w-AlN, C_{N}-Si_{Al} complex, charge +1, spin 1/2, about Cs symmetry, nucleus: Al with 3 N at 1.86 to 1.87 Å and 1 C at 2.11 Å, 2.11 Å from the atom with the most spin / HSE06 hybrid DFT (remark: the isotropic part lacks core polarization) / isotropic component of the aluminum-27 hyperfine interaction: 17.6 MHz / ²⁷Al dipolar hyperfine coupling b (A∥ = a_iso + 2b): 15.7 MHz